ωB97X-D3(BJ) predicts that the gas-phase proton-transfer reaction NbClF4 + HCl → NbCl2F3 + HF has a length of the newly formed Nb–Cl bond in the first product of 2.25 Å, a Mayer bond index for the Nb-Cl bond formed in the first product of 1.12, a first product's Hirshfeld charge on niobium of 0.96 e, a H-F distance (new bond, second product) of 0.93 Å and a MBO of the newly formed H–F bond in product 2 of 0.97.